First-principles data

OH-terminated amorphous SiO2 (4.1 OH nm⁻²), HfCl4 adsorbed on a full inhibitor layer of butyltrihydroxysilane (bound by Si(nBu)(OH)3 + H* → SiC4H11O2* + H2O; 2.8 per nm²), 1.45 nm² cell by optB88-vdW//r2SCAN+rVV10 (remark: not checked against measurements; one patch of a glass that a learned potential made; the slab has a lower form) => molecular adsorption energy (negative if bound) -1.62 eV
c-silicon, substitutional hafnium impurity by DD-RSH-CAM => distance from the Hf atom to its nearest neighbour, Si (charge +2) 2.60 Å, displacement of the Hf atom from the lattice site (charge +2) 0.89 Å, distance from the Hf atom to its nearest neighbour, Si (charge +1) 2.57 Å, displacement of the Hf atom from the lattice site (charge +1) 0.85 Å, distance from the Hf atom to its nearest neighbour, Si (charge 0) 2.52 Å, displacement of the Hf atom from the lattice site (charge 0) 0.89 Å